Formula	Space group	System	Functional	Result
V4Au2CN	P-3m1	-	DFT (r2SCAN)	density of electronic states g(E) within roughly 0.2 eV on either side of the Fermi level 0.618 states/eV per atom
HPbOI	C2/m	neutral hydrogen vacancy defect, 32 atoms/cell	optB88-vdW	theoretical max. energy gap near EF 2.189 eV; theoretical HOMO-LUMO energy gap ΔEHL 0.000 eV